Computed values

compound & space group & case & experiment & theory & remark & calculated Eg (direct) [eV] \\
\hline
MgSeO₄ (magnesium selenate) & Cmcm, #63 & - & - & HSE06@PBE & - & 5.157 \\
Na4Cl3Br & P4/mmm & on the lattice of Ag4Cl3Br & - & DFT-PBEsol & - & 3.731 \\
WMo₃Se₂Te₆ & Pm, #6 & -1% (001) biaxial strain & - & HSE06@PBE & - & 1.287 \\
GaB₃N₂P₂ & Pmm2, #25 & - & - & HSEsol & - & 2.061 \\
SnSiGe2 & Cm & +2% biaxial strain in the (001) plane & - & WC & doubtful: the gap is so narrow that the bands may be crossed or inverted & 0.037 \\
Mg6S4TeSe & P3 & -3.6% biaxial strain in the (0001) plane, other dimensions held & - & mBJ & - & 4.202 \\
silver lanthanum niobium oxide (AgLaNb₂O₇) & I4̄m2, #119 & P = 5 GPa & - & B3LYP & - & 2.334 \\
LiHNb₂O₆ & R3, #146 & P = 1.5 GPa & - & PBE0@PBE & - & 5.806 \\
Na₂Zn₂CSe & P4mm, #99 & uniaxial strain ∥ [001]: +2.4% & - & DFT-PBEsol & - & 0.660 \\
Y₃InGa₃AlN₈ & Pm, #6 & uniaxial strain ∥ [001]: +3% & - & DFT (LDA) & - & 1.556 \\
TiSi₂C₃ & P3m1, #156 & - & - & DFT-PBE & - & 1.266 \\
AgMgHBr2 & Pmmm & - & - & GW (G₀W₀@PBE) & - & 3.813 \\
lithium bismuth titanium oxide (LiBiTi₂O₆) & R3, #146 & - & - & DFT-r2SCAN & - & 3.247 \\
SnSiO₄ & P2, #3 & - & - & r2SCAN0 & - & 5.699 \\
B3 zinc(II) oxide & - & - & band gap 3.27 eV (zinc blende) & GW (G₀W₀@PBE) & - & 1.969 \\
Mo3Se5S & - & sheet, -0.75% biaxial strain in its plane & - & DFT-HSE06 & - & 2.054 \\